Simulation summary

| crystal | space group | system | method | remark | result | experiment |
|---|---|---|---|---|---|---|
| ZrS2 | - | V substituting for Zr in a sheet, 25% V | r2SCAN meta-GGA | - | thickness d from the bottommost to the topmost atom 2.943 Å; avg. dopant–NN distance (6 neighbors) 2.431 Å; relative variation of the area per atom -4.626 % | - |
| Pt2S3Se | - | Te substituting for S (site 1 of 3) in a sheet, 5.56% Te | HSEsol | doubtful | valence band maximum below the vacuum level 6.45 eV | - |
| SrHOI | P63mc | (11-20) surface, 6.3 Å film | HISS | - | CBM depth below vacuum 1.67 eV | - |
| CoZnSn | - | thin (100)-oriented layer, about 10 Å thick (on the ordered crystal's own axes), with Fe for the outermost Co | HSE06 hybrid DFT | - | DOS spin polarization near E<sub>F</sub> -0.35 %; highest spin magnetic moment among all atomic sites 2.894 μB | - |
| CdInPS | R3m | - | PET-OMat-S+D3(BJ) (machine-learned potential) | - | average volume per atom 25.4 A^3/atom | - |
| monoclinic KTaO<sub>3</sub> | C2/m | Ti<sub>Ta</sub> (5-fold site), 25% Ti | vdW-DF-cx+U+SOC | - | net spin magnetization integrated over the cell 0.999 μB; highest spin magnetic moment among all atomic sites 0.261 μB; largest orbital moment magnitude on any atom 0.002 μB | - |
| cubic Si | Ia-3 | neutral H<sub>i</sub>, 32-atom cell, from the pure elements | MACE-MPA-0 (machine-learned potential) | - | formation energy 0.30 eV | - |
| RbF2 | I4/mmm | - | DFT-LDA | doubtful: the average over energy may be far from the value at the Fermi level itself, and can even change the other way | average DOS within approximately ±0.4 eV of the Fermi level 0.755 states/eV per atom | - |
| ScCoTiSi2 | C2/m | (010) surface, 5.8 Å film | GGA-PBEsol | - | surface energy σ 2.40 J m-2 | - |
| tetragonal Hf<sub>8</sub>Ru<sub>2</sub>CoRh | I4/mmm | - | r2SCAN meta-GGA | - | average DOS within approximately ±0.4 eV of the Fermi level 0.815 states/eV per atom; DOS spin polarization near E<sub>F</sub> -4.45 %; highest spin magnetic moment among all atomic sites 1.482 μB; Hf<sub>4</sub>RuRh–Hf<sub>4</sub>RuCo mixing energy (P4/mmm endmembers as reference) 0.994 meV per atom | - |
| orthorhombic Pd<sub>5</sub>Sn<sub>2</sub> | Ibam | (010) slab, 12.5 Å film | HISS | - | electron work function 4.38 eV | - |
| tetragonal AuAg<sub>2</sub>Sn | I-4m2 | Cu<sub>Au</sub>, 1 in 8 | PET-OMAD-S (machine-learned potential) | doubtful: it relaxed to a cell whose proportions differ from the given one's by over 8% | ΔE<sub>sub</sub> 0.46 eV | - |
| tetragonal PbSnO<sub>3</sub> | P4mm | - | GGA-PBEsol | - | a-axis lattice constant 4.078 Å; ρ 9.034 g/cm^3; average nearest-neighbour interatomic distance 2.137 Å; mean interatomic distance between tin and its 5 nearest neighbouring atoms 2.045 Å | PbSnO3 (phase not stated): density = 8.1 g/cm³ |
| monoclinic In<sub>6</sub>Ga<sub>2</sub>As<sub>5</sub>Sb<sub>3</sub> | Pm | Sn<sub>As</sub> (site 3 of 5), 1 in 10 | OFR2 | doubtful: it includes the strain energy of another functional's geometry | ΔE<sub>sub</sub> 0.96 eV | - |
| Ti3TaGe2Si6 | C222 | neutral Ta-on-Ti antisite (next to 4 Ge and 6 Si), 48-atom cell | HISS | - | average DOS within approximately ±0.4 eV of the Fermi level 0.201 states/eV per atom | - |
| triclinic W<sub>4</sub>MoGe<sub>5</sub>Si<sub>5</sub> | P1 | Al<sub>Ge</sub> (next to 2 Ge, 3 Si and 5 W), 1 in 10 | GGA-PBEsol | - | average DOS within approximately ±0.4 eV of the Fermi level 0.218 states/eV per atom | - |
| hexagonal Ti<sub>2</sub>TaZn<sub>6</sub> | P6/mmm | Ag<sub>Zn</sub>, 1 in 18 | r2SCAN meta-GGA | - | a-axis lattice constant 7.359 Å; c 2.895 Å; avg. dopant–NN distance (3 neighbors) 2.499 Å; volume change per atom 0.963 % | - |
| rhombohedral Ga<sub>2</sub>Al<sub>3</sub>P<sub>5</sub> | R3m | (11-20) slab, 3.9 Å film | HSEsol | - | calculated direct band gap 2.968 eV | - |
| cubic Mg<sub>2</sub>YAg | F-43m | (110) slab, 9.9 Å film | r2SCAN+D3(BJ)+SOC | doubtful: it includes the strain energy of another functional's geometry | surface energy σ 1.13 J m-2 | - |
| orthorhombic Pb<sub>2</sub>SeTe | Pmmn | neutral Te<sub>Se</sub>, 32-atom cell, from the pure elements | GGA-PBEsol | - | formation energy 0.39 eV | - |
| orthorhombic NbAu<sub>2</sub> | Cmcm | (001) slab, 12.0 Å film | GGA-PBEsol | - | electron work function 4.92 eV | - |
| cubic NbC | - | Mg<sub>Nb</sub>, 1 in 16 | GGA-PBEsol | - | average DOS within approximately ±0.4 eV of the Fermi level 0.354 states/eV per atom | - |
| rhombohedral Y<sub>3</sub>ScO<sub>6</sub> | R-3 | Au<sub>Sc</sub> (site 1 of 2), 1 in 4 | r2SCAN+rVV10 | - | net spin magnetization integrated over the cell 2 μB; highest spin magnetic moment among all atomic sites 0.900 μB | - |
| Nb6WIr | Amm2 | neutral H interstitial, 32-atom cell | N12 | - | average DOS within approximately ±0.4 eV of the Fermi level 0.687 states/eV per atom | - |